Q: What does r2SCAN+rVV10 give for In$_2$SiS$_3$ in No. 2?
A: The m$_e$* (7° from [11−1]) is 0.33 m0, the m$_e$* (16° from [1−10]) is 0.50 m0 and the m$_e$* (8° from [111]) is 1.3 m0.

Q: What does r2SCAN+rVV10 give for C$_{10}$H$_{12}$La$_2$O$_{16}$ in No. 14?
A: The number of 5d electrons per lanthanum atom in filled states is 1.1, the La 5d-band center vs. VBM (occupied states) is -3.78 eV, the number of 4f electrons per lanthanum atom in filled states is 0.2, the La 4f-band center vs. VBM (occupied states) is -2.37 eV, the number of 1s electrons per hydrogen atom in filled states is 0.6 and the H 1s-band center vs. VBM (occupied states) is -5.56 eV.

Q: What does r2SCAN meta-GGA give for CaGa$_2$TeO$_6$ in No. 15?
A: The conduction-band effective mass at 20° from the c axis is 0.76 m0, the electron m* (∥ b) is 4.0 m0 and the m$_n$* at 20° to the bc-plane normal is 5.0 m0.

Q: What does r2SCAN meta-GGA give for Ti2NiRh2CuAl2 in P-4m2?
A: The shortest Ti–Ni bond length is 2.59 Å, the shortest Ti–Rh bond length is 2.59 Å, the shortest Ni–Al bond length is 2.60 Å, the shortest Rh–Al bond length is 2.60 Å and the shortest Cu–Al bond length is 2.61 Å.

Q: What does r2SCAN meta-GGA give for Sc$_3$CoGa in No. 69?
A: The Sc 3d PDOS at E$_F$ (states/eV/Sc atom) is 0.80, the Co 3d PDOS at E$_F$ (states/eV/Co atom) is 0.38, the Ga 4s PDOS at E$_F$ (states/eV/Ga atom) is 0.026 and the Ga 4p PDOS at E$_F$ (states/eV/Ga atom) is 0.33.

Q: What does r2SCAN+rVV10 give for K$_4$Y$_3$NpSe$_8$ in No. 166?
A: The VB1–VB2 splitting in the spin channel of the VBM is 0.00 eV.

Task: estimate the r2SCAN meta-GGA result for DyRe2 in P63/mmc.
Answer: elastic modulus c$_{11}$ 308 GPa, elastic modulus c$_{12}$ 181 GPa, elastic modulus c$_{13}$ 164 GPa, elastic modulus c$_{33}$ 316 GPa and elastic modulus c$_{44}$ 35.4 GPa

Task: estimate the r2SCAN meta-GGA result for InGa3 in Fm-3m.
Answer: ratio of absorption cross-section to particle volume for a small sphere suspended in water at wavelengths of 400 to 700 nm 1.7 μm²/μm³ and ratio of absorption cross-section to particle volume for a small sphere suspended in water at wavelengths of 700 to 1350 nm 0.57 μm²/μm³

Q: What does r2SCAN+rVV10 shifted to the HSE06 gap give for SrCa$_5$Br$_{12}$ in No. 12?
A: The refractive index extrapolated to infinite wavelength is 1.77, the high-frequency dielectric constant is 3.14, the RI at 589 nm is 1.80, the zero-frequency electronic birefringence Δn(0) is 0.032, the birefringence at a wavelength of 589 nm is 0.034 and the Abbe value is 34.

Q: What does HSE06 hybrid DFT give for KSrUBr$_6$ in No. 163?
A: The largest absolute integrated magnetization in any U atomic sphere is 2.79 μ_B.

Q: What does r2SCAN meta-GGA give for LaIrP in No. 198?
A: The DOS at E$_F$ is 0.43 per eV per atom.

Task: estimate the r2SCAN meta-GGA result for ThRh in No. 63.
Answer: number of 6d electrons per thorium atom in filled states 2.7, occupied Th 6d band center relative to the Fermi level -2.62 eV, number of 5f electrons per thorium atom in filled states 0.6, occupied Th 5f band center relative to the Fermi level -2.24 eV, number of 4d electrons per rhodium atom in filled states 8.2 and occupied Rh 4d band center relative to the Fermi level -2.98 eV